r2SCAN predicts that tetragonal Sr15Ge16IrO48 in I-42m has an incompressibility of 188 GPa.